First-principles data

hybrid DFT (HSE06) predicts that ZnSiAsP [Cc] has a magnetic moment per atom of 0.0 μB/atom.

DFT (r2SCAN) predicts that MnCoGa [P3m1] has a G of 65 GPa and a Young's modulus of elasticity of 167 GPa.

DFT (r2SCAN) predicts that Ag24Sb7AsS32 (100) [Cm] has a surface energy σ of 0.2 J/m^2.

HSE06, as a correction to r2SCAN+rVV10 predicts that stannite CuZn2InSe4 (110) has an IP (HSE06) of 5.80 eV and an E_vac − E_C (HSE06) of 4.33 eV.

r2SCAN+rVV10 predicts that InSb15Br48 (20-1) [Cm] (remark: may be polar) has a surface energy σ of 0.2 J/m^2.

DFT (r2SCAN) predicts that post-perovskite CaRhO3 has a mean atomic volume of 11 Å³/atom.

r2SCAN+D4 predicts that Al2Se3 [R-3m] has a mass per unit volume of 4.47 g/cm3 and an energy relative to the most stable decomposition products of 83 meV atom⁻¹. In experiments on Al2Se3 (α), the density is 3.91 g/cm³.

DFT (r2SCAN) predicts that NbRu15B24 [P3m1] has a bulk modulus of 308 GPa.